Simulation summary

La4ScAlLu2O12 (Cm) by SevenNet-l3i5+D3(BJ) (machine-learned potential) (remark: doubtful: the cell and its end members may not have kept one structure) → energy of mixing ΔE_mix (reference states: La2ScLuO6 and La2AlLuO6, both in space group Pm) 4.531 meV per atom